Task: estimate the r²SCAN result for tetragonal Rh₄AgZn₅ intermetallic [P4/mmm].
Answer: volume-normalised absorption cross-section of a small spherical particle in water over 400–700 nm 20 μm²/μm³ and volume-normalised absorption cross-section of a small spherical particle in water over 700–1350 nm 6.5 μm²/μm³